Simulation summary

formula	symmetry	theory	remark	result
CuZn2AlSe4	I-42m	r²SCAN	signs depend on the cell's orientation	purely electronic Pockels coefficient r41 1.19 pm/V; purely electronic Pockels coefficient r63 1.19 pm/V
GaVO4	I-4	r²SCAN	signs depend on the cell's orientation	purely electronic Pockels coefficient r13 -1.09 pm/V; purely electronic Pockels coefficient r41 -1.18 pm/V; purely electronic Pockels coefficient r63 -1.20 pm/V; purely electronic Pockels coefficient r51 -1.07 pm/V